Simulation summary

We ran G0W0 with the Bethe-Salpeter equation (from r2SCAN) on rhombohedral Cl6 Sn1 Zr1 (space group R3̄, no. 148) (remark: estimated for the indirect exciton, with the direct one at 3.71 eV) and found that its calculated optical gap by G0W0 and the Bethe-Salpeter equation is 3.60 eV.
We ran G0W0 with the Bethe-Salpeter equation (from r2SCAN) on tetragonal potassium tetrafluoroaurate (space group I4/mcm, no. 140) and found that its calculated optical gap by G0W0 and the Bethe-Salpeter equation is 2.60 eV, its energy of the lowest direct exciton by G0W0 and the Bethe-Salpeter equation is 2.62 eV and its calculated binding energy of the exciton that the optical gap counts is 4.26 eV.